DFT results

r2SCAN+rVV10 run on cubic Li(100) deposited on cubic Na(100) finished: work per unit area to separate the interface into two free surfaces = 0.538 J m⁻², shortest distance across the interface = 2.97 Å, work function of the film minus that of the substrate = 0.355 eV
r2SCAN+rVV10 with HSE06 band edges run on cubic CdSe(100) on a cubic SrTiO3(100) substrate finished: valence band offset of the film with respect to the substrate = 0.756 eV, conduction band offset of the film with respect to the substrate = -1.19 eV